DFT results

mBEEF run on BaSrCaFeO₆ [F-43m] finished: E_form = -2.36 eV per atom
r2SCAN+D3(BJ) run on K₂ZrTeO₆ [Fm-3m] finished: E_form = -2.34 eV per atom